{"compound": "an interstitial O2 molecule in amorphous InGaZnO4 of low density (5.24 g/cm³)", "system": "at a site beside a void where it rests at charge 0 as a triplet O2 molecule, with O bonded to no metal, and O bonded to no metal", "method": "r²SCAN", "remark": "a learned potential made the glass; not checked against measurements, and a related check on crystals missed; one site in one model; includes a lasting rearrangement of the glass", "(0/−1) level's depth below the conduction band minimum [eV]": 0.23}